Q: What does r²SCAN give for Ba4LuPt3O12 [C2/m]?
A: The formation energy is -2.12 eV/atom.

Task: estimate the r²SCAN result for Y2Ni3PdP4 [P-4m2].
Answer: formation energy -1.04 eV/atom

Task: estimate the r2SCAN+U result for KMoO(P2O7) [P21/c].
Answer: formation energy -2.39 eV/atom

Task: estimate the r2SCAN+U result for Cs3Cu2F7 [I4/mmm].
Answer: formation energy -2.45 eV/atom

Q: What does r²SCAN give for Sc5TiGa6 [C2/m]?
A: The formation energy is -0.60 eV/atom.

Task: estimate the r²SCAN result for NiIr3Sb8 [P2/m].
Answer: formation energy -0.34 eV/atom

Task: estimate the r²SCAN result for AcMgON [Pca21].
Answer: formation energy -2.07 eV/atom

Q: What does r2SCAN+rVV10 give for KSmIn2I6 [R3]?
A: The formation energy is -1.15 eV/atom.

Task: estimate the r²SCAN result for barium zinc pyrophosphate [P-1].
Answer: formation energy -2.62 eV/atom

Task: estimate the r2SCAN+U result for MnCr2VO6 [P1].
Answer: formation energy -2.32 eV/atom

Task: estimate the r²SCAN result for NbMnAl2 [P4/mmm].
Answer: formation energy -0.33 eV/atom

Q: What does r²SCAN give for HfZrBiAs [P63mc]?
A: The formation energy is -0.85 eV/atom.

Task: estimate the r²SCAN result for CrCoGe [P63/mmc].
Answer: formation energy -0.08 eV/atom

Q: What does r2SCAN+U give for K2InPuBr6 [P21/c]?
A: The formation energy is -1.75 eV/atom.

Task: estimate the r²SCAN result for Pb2Mg(BO3)2 [C2/m].
Answer: formation energy -2.22 eV/atom

Q: What does r2SCAN+rVV10 give for C3H5N3O4S [P-1]?
A: The formation energy is -0.46 eV/atom.

Q: What does r²SCAN give for KZr2(AsO4)3 [R-3c]?
A: The formation energy is -2.29 eV/atom.

Task: estimate the r2SCAN+rVV10 result for AcTeF [P-6m2].
Answer: formation energy -3.17 eV/atom

Task: estimate the r²SCAN result for AcNpO5 [Immm].
Answer: formation energy -3.09 eV/atom

Q: What does r²SCAN give for Pd2Bi [I4/mmm]?
A: The formation energy is -0.23 eV/atom.

Task: estimate the r²SCAN result for Ti5NbRh4 [P4/mmm].
Answer: formation energy -0.65 eV/atom

Q: What does r²SCAN give for Ca2Ir3 [Immm]?
A: The formation energy is -0.46 eV/atom.

Q: What does r2SCAN+rVV10 give for Y10Bi3Te3 [P-62m]?
A: The formation energy is -1.00 eV/atom.

Q: What does r²SCAN give for Ba2ScTeO6 [Fm-3m]?
A: The formation energy is -2.66 eV/atom.

Q: What does r²SCAN give for ZnBeS2 [R3m]?
A: The formation energy is -1.05 eV/atom.

Q: What does r²SCAN give for Tm3Co4Ge13 [Pm-3n]?
A: The formation energy is -0.32 eV/atom.

Task: estimate the r²SCAN result for Y10Ge3Se7 [C2/m].
Answer: formation energy -1.85 eV/atom

Q: What does r²SCAN give for La2Pt6InB [R-3m]?
A: The formation energy is -0.94 eV/atom.

Q: What does r²SCAN give for Li2NpMo2O10 [P-1]?
A: The formation energy is -2.45 eV/atom.

Task: estimate the r²SCAN result for CaMg2Pd9 [P4/mmm].
Answer: formation energy -0.48 eV/atom

Task: estimate the r2SCAN+U result for KMgVF6 [Imma].
Answer: formation energy -3.40 eV/atom

Task: estimate the r²SCAN result for CaCu3(P2O7)2 [P21/c].
Answer: formation energy -2.08 eV/atom